Calculated properties

crystal, space group, functional, result
AgPuSe2, #113, r2SCAN+rVV10, Ag 4d PDOS per atom integrated over occupied states 9.8; centre of gravity of the occupied Ag 4d states with respect to the top of the valence band -4.06 eV; Pu 6d PDOS per atom integrated over occupied states 2.1; Pu 5f PDOS per atom integrated over occupied states 5.4; centre of gravity of the occupied Pu 5f states with respect to the top of the valence band -0.75 eV; Se 4p PDOS per atom integrated over occupied states 4.5
Hf6AuSn2, #189, r2SCAN, Sn 5p PDOS per atom integrated over occupied states 3.0; centroid of the occupied Sn 5p PDOS (EF = 0) -2.98 eV
C7H11KO9S, #2, r2SCAN+rVV10, K 3p PDOS per atom integrated over occupied states 6.0; centre of gravity of the occupied K 3p states with respect to the top of the valence band -11.33 eV; H 1s PDOS per atom integrated over occupied states 0.5; centre of gravity of the occupied H 1s states with respect to the top of the valence band -6.82 eV; C 2p PDOS per atom integrated over occupied states 2.7; centre of gravity of the occupied C 2p states with respect to the top of the valence band -5.02 eV
Rb2MnSnS4, #82, r2SCAN+rVV10, Sn 5p PDOS per atom integrated over occupied states 2.0; S 3p PDOS per atom integrated over occupied states 5.0; centre of gravity of the occupied S 3p states with respect to the top of the valence band -2.34 eV
Rb4PbPa3O12, #229, r2SCAN, Pa 6d PDOS per atom integrated over occupied states 1.7; centroid of the occupied Pa 6d PDOS (EF = 0) -2.58 eV; Pa 5f PDOS per atom integrated over occupied states 1.5; centroid of the occupied Pa 5f PDOS (EF = 0) -1.51 eV; O 2p PDOS per atom integrated over occupied states 4.7; centroid of the occupied O 2p PDOS (EF = 0) -1.55 eV
EuGeS3, #2, r2SCAN+rVV10, Eu 5d PDOS per atom integrated over occupied states 1.3; Eu 4f PDOS per atom integrated over occupied states 6.9; centre of gravity of the occupied Eu 4f states with respect to the top of the valence band -0.15 eV; Ge 4s PDOS per atom integrated over occupied states 1.2; centre of gravity of the occupied Ge 4s states with respect to the top of the valence band -11.91 eV; Ge 4p PDOS per atom integrated over occupied states 2.1
Y3Au7Si4, #12, r2SCAN, Y 4d PDOS per atom integrated over occupied states 2.2; centroid of the occupied Y 4d PDOS (EF = 0) -3.03 eV; Au 5d PDOS per atom integrated over occupied states 9.6; centroid of the occupied Au 5d PDOS (EF = 0) -5.40 eV; Si 3p PDOS per atom integrated over occupied states 3.2; centroid of the occupied Si 3p PDOS (EF = 0) -3.77 eV
K2CaPbCl6, #14, r2SCAN+rVV10, K 3p PDOS per atom integrated over occupied states 6.0; centre of gravity of the occupied K 3p states with respect to the top of the valence band -11.61 eV; Pb 6s PDOS per atom integrated over occupied states 2.0; centre of gravity of the occupied Pb 6s states with respect to the top of the valence band -5.57 eV; Pb 6p PDOS per atom integrated over occupied states 1.2; Cl 3p PDOS per atom integrated over occupied states 5.7